Task: estimate the CHGNet 0.3.0 (machine-learned potential) result for cubic W₂Ta₁₂TiZr (Fm3̄) (+3% [110] uniaxial strain).
Answer: mean atomic volume 18.6 Å³/atom